Calculated properties

Crystal  Space group  System  Method  Conduction band minimum below the vacuum level [eV]
Ba₂SrB₂O₆  C2/m, monoclinic  (100) surface plane, film 8.5 angstroms in thickness  r2SCAN+D3(BJ)  0.67
BaAu₂GeTe₄  I222, orthorhombic  (010) surface plane, film 7.9 angstroms in thickness  DFT (r2SCAN)  4.26
ordered Ga₀.₂₅Al₀.₇₅P₀.₂₅Sb₀.₇₅  R3m, rhombohedral  (112̄0) surface plane, film 6.4 angstroms in thickness  hybrid DFT (HSE06)  4.74
InGa2P2Sb  Cm  (010) surface, 8.2 Å film  r2SCAN+D4+SOC  3.94
K₂Mg₂Si₂O₇  P3̄1m, trigonal  (101̄0) surface plane, film 4.4 angstroms in thickness  hybrid DFT (HSE06)  0.90
Sr₂SiF₈  C2/m, monoclinic  (001) surface plane, film 4.4 angstroms in thickness  vdW-DF3-opt2  2.09
IrSbTe  P213  (001) surface, 12.8 Å film  TASK  4.15
MnTa2F12  P-1  sheet, 2 layers  DFT (LDA)  4.61
CaZnO₂  Pnma, orthorhombic  (001) surface plane, film 5.3 angstroms in thickness  DFT (r2SCAN)  2.94
ordered Hf₀.₄Zr₀.₆Se₂  C2/m, monoclinic  two-dimensional crystal, 1 ML  TASK  4.75
Ag₂Cr₂TiSe₆  P3̄1m, trigonal  (101̄1) surface plane, film 8.3 angstroms in thickness  DFT (r2SCAN)  5.16
LiCaAs  Pnma, orthorhombic  (001) surface plane, film 7.8 angstroms in thickness  HISS  1.67